Simulation summary

amorphous In-Ga-Zn-O (In:Ga:Zn = 1:1:4), Zn atom (with a share of the trapped electrons; neighbours O at 1.93, 2.07 and 2.08 Å; nearest metal Zn at 2.59 Å; 1.62 Å from the defect) at an O vacancy (charge 0; the missing O was bonded to 4 Zn; nearest metals Zn at 1.6 Å, Zn at 1.7 Å, Zn at 1.8 Å, Zn at 1.8 Å and Ga at 3.5 Å) | LAK on r2SCAN geometries (remark: such values missed their lab check; a learned potential made the glass) | C_Q (e²qQ/h) of ⁶⁷Zn: -15.9 MHz | quadrupole asymmetry parameter η: 0.86
amorphous In-Ga-Zn-O (In:Ga:Zn = 5:1:6), Zn atom (bonded to 5 O; 3.63 Å from the defect) at an O vacancy holding one H (charge -1; as H on metal; the missing O was bonded to 1 In, 1 Ga and 2 Zn; nearest metals Ga at 1.5 Å, Zn at 1.9 Å, In at 2.0 Å, Zn at 2.7 Å and Zn at 2.8 Å) | HSE06 on r2SCAN geometries (remark: such values missed their lab check; a learned potential made the glass; it may ionize in a larger cell; metals trap two of the electrons, and in HSE06 such forms are almost never as stable as charge +1; the sign means little, as η is near 1) | C_Q (e²qQ/h) of ⁶⁷Zn: 8.4 MHz
amorphous Ga-Zn mixed oxide with a molar Ga-to-Zn ratio of 1:1, Zn atom (bonded to 4 O; 2.39 Å from the defect) at interstitial H (charge +1; as a hydroxyl; nearest metals Zn at 2.4 Å, Ga at 2.4 Å, Zn at 2.4 Å, Ga at 2.6 Å and Zn at 3.0 Å) | HSE06 on r2SCAN geometries (remark: such values missed their lab check; a learned potential made the glass; the sign means little, as η is near 1) | C_Q (e²qQ/h) of ⁶⁷Zn: -22.4 MHz
amorphous In-Ga-Zn-O (In:Ga:Zn = 2:1:3), Zn atom (bonded to 4 O; 3.78 Å from the defect) at interstitial H (charge -1; as a hydroxyl; nearest metals Zn at 2.1 Å, Zn at 2.3 Å, Zn at 2.4 Å, In at 2.5 Å and In at 2.7 Å) | HSE06 on r2SCAN geometries (remark: such values missed their lab check; a learned potential made the glass; the structure isn't a minimum in HSE06; metals trap two of the electrons, and in HSE06 such forms are almost never as stable as charge +1; includes a lasting rearrangement of the glass) | C_Q (e²qQ/h) of ⁶⁷Zn: 22.5 MHz
amorphous In-Ga-Zn-O (In:Ga:Zn = 2:3:1), Zn atom (bonded to 4 O at 1.93 to 1.96 Å), undefected host, quenched structure no. 4 | r2SCAN with semicore states (remark: such values missed their lab check; a learned potential made the glass) | C_Q (e²qQ/h) of ⁶⁷Zn: 15.7 MHz
amorphous In-Ga-Zn-O (In:Ga:Zn = 5:1:3), Zn atom (bonded to 4 O; 3.83 Å from the defect) at an O vacancy with one H 3.8 Å away (charge -1; as H on metal; the missing O was bonded to 1 Ga and 2 Zn; the metals nearest to the vacant site are In at 1.6 Å, In at 1.8 Å, Zn at 1.9 Å, Zn at 3.5 Å and In at 3.6 Å) | HSE06 on r2SCAN geometries (remark: such values missed their lab check; a learned potential made the glass; it may ionize in a larger cell; metals trap two of the electrons, and in HSE06 such forms are almost never as stable as charge +1; the sign means little, as η is near 1) | C_Q (e²qQ/h) of ⁶⁷Zn: 18.2 MHz
amorphous Ga-Zn oxide (Ga:Zn = 2:1), Zn atom (bonded to 4 O at 1.91 to 2.11 Å), defect-free, quenched sample 7 | r2SCAN with semicore states (remark: such values missed their lab check; a learned potential made the glass) | C_Q (e²qQ/h) of ⁶⁷Zn: 35.8 MHz
amorphous In-Ga-Zn-O (In:Ga:Zn = 2:1:2), Zn atom (bonded to 4 O at 1.90 to 2.10 Å), undefected host, quenched structure no. 5 | r2SCAN with semicore states (remark: such values missed their lab check; a learned potential made the glass) | C_Q (e²qQ/h) of ⁶⁷Zn: 21.8 MHz
amorphous In-Ga-Zn oxide (In:Ga:Zn = 1:3:6), Zn atom (bonded to 5 O; 2.66 Å from the defect) at an O vacancy holding one H (charge +1; as H on metal; the missing O was bonded to 1 Ga and 3 Zn; nearest metals Zn at 1.6 Å, Ga at 2.3 Å, Zn at 2.5 Å, Ga at 3.0 Å and Zn at 3.2 Å) | HSE06 on r2SCAN geometries (remark: such values missed their lab check; a learned potential made the glass) | C_Q (e²qQ/h) of ⁶⁷Zn: 15.8 MHz
a-InGaZnO4 (cooling rate 3 K/ps), Zn atom (neighbours O at 2.00, 2.00, 2.19 and 2.28 Å; H at 1.59 Å; nearest metal Zn at 2.96 Å; 1.59 Å from the defect) at interstitial H (charge -1; as H on metal; nearest metals Zn at 1.6 Å, Ga at 1.7 Å, Zn at 3.0 Å, Ga at 3.2 Å and In at 3.3 Å) | HSE06 on r2SCAN geometries (remark: such values missed their lab check; a learned potential made the glass; usually not the lowest form at this charge) | C_Q (e²qQ/h) of ⁶⁷Zn: 32.0 MHz | quadrupole asymmetry parameter η: 0.85
amorphous In-Zn mixed oxide with a molar In-to-Zn ratio of 1:2, Zn atom (bonded to 4 O; 3.20 Å from the defect) at an O vacancy holding one H (charge -1; as H on metal; the missing O was bonded to 4 Zn; nearest metals Zn at 1.7 Å, Zn at 1.8 Å, Zn at 2.3 Å, Zn at 3.2 Å and Zn at 3.4 Å) | r2SCAN (remark: such values missed their lab check; a learned potential made the glass; it may ionize in a larger cell; metals trap two of the electrons, and in HSE06 such forms are almost never as stable as charge +1; includes a lasting rearrangement of the glass) | C_Q (e²qQ/h) of ⁶⁷Zn: -16.0 MHz | quadrupole asymmetry parameter η: 0.87
amorphous Ga-Zn mixed oxide with a molar Ga-to-Zn ratio of 1:5, Zn atom (bonded to 4 O; to 3 O without the defect; 2.37 Å from the defect) at an O vacancy (charge +2; the missing O was bonded to 4 Zn; nearest metals Zn at 2.1 Å, Zn at 2.4 Å, Zn at 2.6 Å, Zn at 3.0 Å and Ga at 3.2 Å) | HSE06 on r2SCAN geometries (remark: such values missed their lab check; a learned potential made the glass; includes a lasting rearrangement of the glass) | C_Q (e²qQ/h) of ⁶⁷Zn: 23.2 MHz
amorphous In-Zn oxide (In:Zn = 2:1), Zn atom (bonded to 4 O; 2.03 Å from the defect) at an O vacancy (charge +2; the missing O was bonded to 2 In and 2 Zn; nearest metals Zn at 2.0 Å, In at 2.2 Å, Zn at 2.3 Å, In at 2.4 Å and In at 3.6 Å) | HSE06 on r2SCAN geometries (remark: such values missed their lab check; a learned potential made the glass; includes a lasting rearrangement of the glass) | C_Q (e²qQ/h) of ⁶⁷Zn: 46.3 MHz
amorphous In-Ga-Zn-O (In:Ga:Zn = 1:4:1), Zn atom (neighbours O at 1.91, 2.23 and 2.26 Å; H at 1.73 Å; nearest metal Ga at 2.91 Å; 1.73 Å from the defect) at an O vacancy holding two H (charge 0; as two H on metals; the missing O was bonded to 1 In, 1 Ga and 1 Zn; nearest metals Zn at 2.1 Å, Ga at 2.2 Å, In at 2.6 Å, Ga at 2.8 Å and Zn at 3.1 Å) | r2SCAN (remark: such values missed their lab check; a learned potential made the glass) | C_Q (e²qQ/h) of ⁶⁷Zn: -34.4 MHz | quadrupole asymmetry parameter η: 0.88
amorphous In-Zn oxide (In:Zn = 1:5), Zn atom (bonded to 4 O at 1.94 to 1.98 Å), defect-free, quenched sample 6 | LAK on r2SCAN geometries (remark: such values missed their lab check; a learned potential made the glass) | C_Q (e²qQ/h) of ⁶⁷Zn: 9.3 MHz
amorphous In-Zn oxide (In:Zn = 1:3), Zn atom (bonded to 4 O; 3.81 Å from the defect) at interstitial H (charge -1; as a hydroxyl; nearest metals In at 2.6 Å, Zn at 2.7 Å, In at 2.7 Å, Zn at 2.9 Å and Zn at 2.9 Å) | LAK on r2SCAN geometries (remark: such values missed their lab check; a learned potential made the glass; it may ionize in a larger cell; metals trap two of the electrons, and in HSE06 such forms are almost never as stable as charge +1; includes a lasting rearrangement of the glass) | C_Q (e²qQ/h) of ⁶⁷Zn: 22.1 MHz
amorphous Ga-Zn mixed oxide with a molar Ga-to-Zn ratio of 1:2, Zn atom (bonded to 4 O; 3.81 Å from the defect) at interstitial H (charge -1; as H on metal; nearest metals Zn at 1.6 Å, Zn at 1.7 Å, Zn at 2.0 Å, Zn at 2.7 Å and Zn at 3.4 Å) | LAK on r2SCAN geometries (remark: such values missed their lab check; a learned potential made the glass; usually not the lowest form at this charge) | C_Q (e²qQ/h) of ⁶⁷Zn: -7.8 MHz
amorphous Ga-Zn oxide (Ga:Zn = 5:1), Zn atom (bonded to 5 O at 1.99 to 2.09 Å), defect-free, quenched sample 6 | r2SCAN with semicore states (remark: such values missed their lab check; a learned potential made the glass) | C_Q (e²qQ/h) of ⁶⁷Zn: 17.0 MHz
amorphous In-Zn mixed oxide with a molar In-to-Zn ratio of 1:1, Zn atom (bonded to 4 O; 3.43 Å from the defect) at interstitial H (charge -1; as H on metal; nearest metals Zn at 1.7 Å, In at 1.9 Å, Zn at 2.9 Å, Zn at 3.3 Å and Zn at 3.4 Å) | HSE06 on r2SCAN geometries (remark: such values missed their lab check; a learned potential made the glass; usually not the lowest form at this charge; includes a lasting rearrangement of the glass) | C_Q (e²qQ/h) of ⁶⁷Zn: -28.2 MHz
amorphous In-Ga-Zn-O (In:Ga:Zn = 1:1:2), Zn atom (bonded to 4 O at 1.90 to 2.11 Å), undefected host, quenched structure no. 7 | LAK on r2SCAN geometries (remark: such values missed their lab check; a learned potential made the glass) | C_Q (e²qQ/h) of ⁶⁷Zn: 28.5 MHz
amorphous In-Ga-Zn-O (In:Ga:Zn = 2:1:1), Zn atom (bonded to 4 O; to 5 O without the defect; 2.57 Å from the defect) at an O vacancy with one H 3.1 Å away (charge -1; as H on metal; the missing O was bonded to 1 Ga and 2 Zn; the metals nearest to the vacant site are Zn at 1.6 Å, Ga at 1.6 Å, Zn at 2.2 Å, Zn at 2.6 Å and In at 3.3 Å) | HSE06 on r2SCAN geometries (remark: such values missed their lab check; a learned potential made the glass; the structure isn't a minimum in HSE06; it may ionize in a larger cell; metals trap two of the electrons, and in HSE06 such forms are almost never as stable as charge +1) | C_Q (e²qQ/h) of ⁶⁷Zn: -20.8 MHz
amorphous In-Ga-Zn-O (In:Ga:Zn = 1:2:1), Zn atom (bonded to 3 O; to 4 O without the defect; 2.72 Å from the defect) at an O vacancy holding two H (charge 0; as two H on metals; the missing O was bonded to 2 Ga and 1 Zn; nearest metals Ga at 1.7 Å, Zn at 2.6 Å, Ga at 2.6 Å, Ga at 3.1 Å and Ga at 3.1 Å) | LAK on r2SCAN geometries (remark: such values missed their lab check; a learned potential made the glass; includes a lasting rearrangement of the glass) | C_Q (e²qQ/h) of ⁶⁷Zn: 45.7 MHz